First-principles data

Within PBEsol, tetragonal Ca<sub>2</sub>YCu<sub>3</sub> (space group P4/mmm) is found to have a volume of 21 Å³ per atom.

tetragonal MgAg<sub>2</sub>SiSe<sub>4</sub> (space group I-42m) was studied in PET-MAD-S 1.6 (machine-learned potential), where its bulk modulus equals 52 GPa.

monoclinic La<sub>2</sub>CrMoO<sub>8</sub> (space group C2) (under uniaxial strain of +3% in the [001] direction, other dimensions fixed) was studied in PBEsol0, where its magnetic moment equals 0.2 μB per atom.

Within r2SCAN+D3(BJ), Mg2SnSiN4 (space group I-42m) (-3% uniaxial strain along [100]) is found to have a lowest optical phonon at the zone centre (negative if imaginary) of 206.1 cm⁻¹, a mean electronic relative permittivity of 4.891 and a long-wavelength refractive index (mean over directions) of 2.212.

Within SevenNet-l3i5+D3(BJ) (machine-learned potential), monoclinic LaSeO<sub>3</sub>Cl (space group P2<sub>1</sub>/m) is found to have a shear modulus (Hill average) of 11.94 GPa, a Young's modulus (Hill average) of 31.88 GPa, a Poisson's ratio (Hill average) of 0.335, a longitudinal speed of sound in a polycrystal of 3.664 km/s, a transverse speed of sound in a polycrystal of 1.825 km/s and an elastic Debye temperature of 213.6 K.

Within SevenNet-0 (machine-learned potential), Y4MgZn (space group P4/mmm) is found to have an elastic constant C44 of 10.27 GPa, a Poisson's ratio (Hill average) of 0.407, a longitudinal speed of sound in a polycrystal of 3.744 km/s, a transverse speed of sound in a polycrystal of 1.484 km/s and an elastic Debye temperature of 165.3 K.

B20 CrGe (space group P2<sub>1</sub>3) was studied in BEEF-vdW, where its calculated band gap equals 0.0 eV.

Within r2SCAN, cubic Ba<sub>2</sub>LuTaO<sub>6</sub> (space group Fm-3m) (remark: doubtful: the cell's symmetry or starting geometry may have kept it from a lower structure; without LO-TO splitting) is found to have a highest zone-center phonon of 825 cm⁻¹.

Within PET-OMat-S (machine-learned potential), trigonal Sr<sub>2</sub>CaO<sub>3</sub> (space group P-3m1) (biaxially strained by -1% in the (0001) plane) is found to have a lowest optical phonon at the zone centre (negative if imaginary) of 95.36 cm⁻¹, a mean lattice thermal conductivity at 300 K of 6.747 W/(m K), a lattice thermal conductivity across the c axis at 300 K of 6.556 W/(m K), a lattice thermal conductivity along the c axis at 300 K of 7.128 W/(m K) and a mean lattice thermal conductivity at 300 K with a single isotope of each element of 6.771 W/(m K).

Within GW (G₀W₀@HSE06), tetragonal BeH<sub>2</sub> (space group I-42d) (uniaxial strain ∥ [100]: -3.6%) is found to have a calculated smallest direct gap of 8.987 eV.

When MgO (magnesia, Fm-3m) is measured, the band gap is 7.8 eV. Within GW (G₀W₀@r2SCAN), tetragonal MgO (space group P4<sub>2</sub>/mnm) is found to have a calculated smallest direct gap of 6.026 eV.

Ge₄TeSSe₆ (space group P3m1, trigonal) was studied in rVV10 (remark: doubtful: the cell and its end members may not have kept one structure), where its energy of mixing from Ge2SSe3 and Ge2TeSe3 in the P-3m1 structure equals 10.04 meV/atom.